[mBJ] ordered Rb2Zn0.5Cd0.5Ge0.5Sn0.5 [Cm], at the lattice parameters of Rb4ZnCdPbSn: hole mass (harmonic mean over directions) = 1.397 m_e
[LDA] LiSb3O8 [C2/m] (remark: doubtful): hole mass (harmonic mean over directions) = 1.669 m_e